| Crystal | Symmetry | Case | Method | E_form (mid-gap Fermi level, growth conditions favoring the defect) [eV] | Formation energy of the interstitial with the Fermi level at midgap, referenced to the pure element [eV] |
|---|---|---|---|---|---|
| β-SnS | Cmcm | interstitial Cl | the study of a defect (r²SCAN+rVV10, against HSE06's band edges) | 1.95 | 0.32 |